- orthorhombic MoTa$_{3}$ (Immm): r2SCAN+SOC DOS near E$_{F}$ (about ±0.2 eV) 0.882 states/eV per atom, Fermi velocity averaged over the Fermi surface 4.689 10⁵ m/s
- orthorhombic Pt$_{5}$W (Cmmm): HISS DOS near E$_{F}$ (about ±0.2 eV) 0.556 states/eV per atom
- Mg3HfPd4 (P4/mmm), (110) surface, 11.5 Å film: MS-PBEl DOS near E$_{F}$ (about ±0.2 eV) 0.459 states/eV per atom
- tetragonal RhIr$_{2}$Fe (I$\bar{4}$m2), (100) surface, 5.6 Å thick layer: DFT-PBEsol DOS near E$_{F}$ (about ±0.2 eV) 1.498 states/eV per atom, spin polarisation of the electronic states near the Fermi level -7.94 %, largest on-site spin moment 3.008 Bohr magnetons
- orthorhombic SnGa$_{2}$Ca (Pnma), (100) surface, 10.7 Å thick layer: AM05 (remark: doubtful) DOS near E$_{F}$ (about ±0.2 eV) 0.337 states/eV per atom
- tetragonal InFeZr$_{2}$ (P4/mmm), (110) surface, 6.7 Å thick layer: DFT (LDA) DOS near E$_{F}$ (about ±0.2 eV) 1.038 states/eV per atom
- LaBi3 (I4/mmm): DFT-HSE06 DOS near E$_{F}$ (about ±0.2 eV) 0.600 states/eV per atom, Fermi velocity averaged over the Fermi surface 7.966 10⁵ m/s
- trigonal Cu$_{5}$Ni (P$\bar{3}$m1): DFT-HSE06 DOS near E$_{F}$ (about ±0.2 eV) 0.217 states/eV per atom, spin polarisation of the electronic states near the Fermi level -1.60 %, largest on-site spin moment 1.063 Bohr magnetons
- orthorhombic InPt$_{6}$Mg$_{5}$ (Immm), (001) surface, 18.8 Å thick layer: DFT (LDA) DOS near E$_{F}$ (about ±0.2 eV) 0.314 states/eV per atom
- fluorite-type Sn$_{2}$Pt, (110) surface, 11.4 Å thick layer: DFT-HSE06 DOS near E$_{F}$ (about ±0.2 eV) 0.329 states/eV per atom
- rhombohedral InZnPd$_{4}$Sc$_{2}$ (R$\bar{3}$m), (10$\bar{1}$0) surface, 6.5 Å thick layer: DFT-HSE06 DOS near E$_{F}$ (about ±0.2 eV) 0.406 states/eV per atom
- monoclinic CoCeC$_{2}$ (Cc), (010) surface, 7.8 Å thick layer: DFT-r2SCAN DOS near E$_{F}$ (about ±0.2 eV) 1.173 states/eV per atom